Calculated properties

Crystal, Space group, System, Theory, Remark, Isotropic ¹³⁹La hyperfine coupling a [MHz], Axial ¹³⁹La hyperfine coupling b (A∥ = a + 2b) [MHz]
hexagonal La2O3, -, "Si_La–V_O center, charge +2, spin 1/2, on the O site with 6 La at a mean 2.73 Å, about Cs symmetry, nucleus: La with 7 O at 2.35 to 2.85 Å, 3.81 Å from the atom with the most spin, mean of 2 alike", DD-PBE0 on HSE06 geometries, the isotropic part lacks core polarization, 15.0, 0.22
HfZrO4 (hafnium zirconium oxide), "Pc, No. 7", "La_Hf–H_i center, polar orthorhombic phase, Hf and Zr in alternate (001) planes, charge -1, spin 1/2, about C1 symmetry, nucleus: La with 8 O at 2.23 to 2.96 Å and 1 H at 2.46 Å, part of the defect, 3.43 Å from the atom with the most spin", DD-PBE0 on HSE06 geometries, hardly checked against measurements for such a metal; this charge is never the stable one; the isotropic part lacks core polarization, -8.25, 4.91
monoclinic ZrO2, P21/c, "La on Zr's site next to Ti on Zr's site, charge -2, spin 1/2, about C1 symmetry, nucleus: La with 7 O at 2.27 to 2.48 Å, part of the defect, 3.8 Å from the atom with the most spin", r2SCAN on HSE06 geometries, hardly checked against measurements for such a metal; the isotropic part lacks core polarization, 4.65, 0.41